DFT results

crystal & symmetry & case & theory & result & experimental value \\
\hline
Rh4BeSi2 & Pnma & - & r2SCAN & calculated density 9.20 g/cm3; energy above the lowest-energy combination of other phases 62 meV atom⁻¹; cohesive energy (E$_{coh}$) 5.80 eV/atom; density of states at the Fermi energy 0.33 per eV per atom & - \\
Co$_7$GaNi$_8$ & P4/mmm & - & r2SCAN & calculated density 9.17 g/cm3; energy above the lowest-energy combination of other phases 45 meV atom⁻¹; cohesive energy (E$_{coh}$) 4.61 eV/atom; density of states at the Fermi energy 0.67 per eV per atom & - \\
NbS$_4$ & P-1 & NSP calculation & vdW-DF3-opt2 & calculated density 3.51 g/cm3 & NbS4 (amorphous): density = 3.38 g/cm³ (mechanochemically prepared powder, gas pycnometry) \\
MoRe3Os4 & Pmm2 & - & r2SCAN & calculated density 20.35 g/cm3; cohesive energy (E$_{coh}$) 7.65 eV/atom; density of states at the Fermi energy 0.707 per eV per atom & - \\
FeGaN$_2$ & I-42d & - & r2SCAN+rVV10 & calculated density 5.67 g/cm3; energy above the lowest-energy combination of other phases 62 meV atom⁻¹; cohesive energy (E$_{coh}$) 4.78 eV/atom & - \\
GeHg$_2$Te$_4$ & I-4 & - & r2SCAN & calculated density 6.95 g/cm3; energy above the lowest-energy combination of other phases -11 meV atom⁻¹; cohesive energy (E$_{coh}$) 2.13 eV/atom & - \\
Al$_3$Fe$_2$Si & Fd-3m & - & r2SCAN & calculated density 4.75 g/cm3; energy above the lowest-energy combination of other phases 8 meV atom⁻¹; cohesive energy (E$_{coh}$) 4.38 eV/atom; density of states at the Fermi energy 0.32 per eV per atom & - \\
C$_6$Hf$_4$Ta$_5$ & Cm & - & r2SCAN & calculated density 13.86 g/cm3; energy above the lowest-energy combination of other phases 13 meV atom⁻¹; cohesive energy (E$_{coh}$) 8.26 eV/atom; density of states at the Fermi energy 0.16 per eV per atom & - \\
Cd$_5$Li$_6$Sb$_4$Sn & P1 & - & r2SCAN+rVV10 & calculated density 5.41 g/cm3; energy above the lowest-energy combination of other phases 14 meV atom⁻¹; cohesive energy (E$_{coh}$) 2.36 eV/atom & - \\
nitrogen(III) fluoride & P6$_3$mc & - & r2SCAN+rVV10 & calculated density 2.18 g/cm3; energy above the lowest-energy combination of other phases -488 meV atom⁻¹; cohesive energy (E$_{coh}$) 2.43 eV/atom & - \\
Cu$_3$Ga$_2$O$_6$V & Cmcm & - & r2SCAN+U & calculated density 5.94 g/cm3; energy above the lowest-energy combination of other phases 14 meV atom⁻¹ & - \\
BIr$_3$Sc & P4/mbm & - & r2SCAN & calculated density 15.39 g/cm3; energy above the lowest-energy combination of other phases 142 meV atom⁻¹; cohesive energy (E$_{coh}$) 6.97 eV/atom; density of states at the Fermi energy 0.68 per eV per atom & - \\
NiSnO3 & R3c & - & r2SCAN+U & calculated density 6.79 g/cm3; energy above the lowest-energy combination of other phases 22 meV atom⁻¹ & - \\
GaGeP & P3m1 & - & r2SCAN & calculated density 4.54 g/cm3; energy above the lowest-energy combination of other phases 38 meV atom⁻¹; cohesive energy (E$_{coh}$) 3.68 eV/atom & - \\
Be$_3$Ni$_2$Zr & P6/mmm & - & r2SCAN+rVV10 & calculated density 5.86 g/cm3; energy above the lowest-energy combination of other phases -31 meV atom⁻¹; cohesive energy (E$_{coh}$) 5.02 eV/atom; density of states at the Fermi energy 0.55 per eV per atom & - \\
Os$_2$Si$_2$Sr & I4/mmm & - & r2SCAN & calculated density 9.56 g/cm3; energy above the lowest-energy combination of other phases 58 meV atom⁻¹; cohesive energy (E$_{coh}$) 5.97 eV/atom; density of states at the Fermi energy 0.44 per eV per atom & - \\
CuAl5 & Cmcm & - & r2SCAN+rVV10 & calculated density 3.67 g/cm3; energy above the lowest-energy combination of other phases 80 meV atom⁻¹; cohesive energy (E$_{coh}$) 3.83 eV/atom; density of states at the Fermi energy 0.33 per eV per atom & - \\
PZT 25/75 & I4mm & - & HSE06 & calculated density 7.54 g/cm3; energy above the lowest-energy combination of other phases 23 meV atom⁻¹ & - \\
rhombohedral iron trifluoride & - & - & r2SCAN+U & calculated density 3.66 g/cm3 & density = 3.52 g/cm³ (293 K) \\
rhombohedral perovskite barium cerate & - & - & r2SCAN & calculated density 6.30 g/cm3; energy above the lowest-energy combination of other phases -36 meV atom⁻¹; cohesive energy (E$_{coh}$) 6.33 eV/atom & BaCeO3 (tetragonal perovskite): density = 6.363 g/cm³ (theoretical density) \\
Ca$_2$H$_6$MgMo & Fm-3m & - & r2SCAN & calculated density 3.25 g/cm3; energy above the lowest-energy combination of other phases 103 meV atom⁻¹; cohesive energy (E$_{coh}$) 2.93 eV/atom & - \\
AsNbO$_{10}$WZr & P4$_2$ & - & r2SCAN+rVV10 & calculated density 5.40 g/cm3; energy above the lowest-energy combination of other phases 94 meV atom⁻¹; cohesive energy (E$_{coh}$) 6.23 eV/atom & - \\
PrBO3 & P-1 & - & HSE06 & calculated density 5.20 g/cm3; energy above the lowest-energy combination of other phases 7 meV atom⁻¹ & - \\
Sn3Ta4O13 & R3 & - & r2SCAN & calculated density 7.18 g/cm3; cohesive energy (E$_{coh}$) 6.50 eV/atom & - \\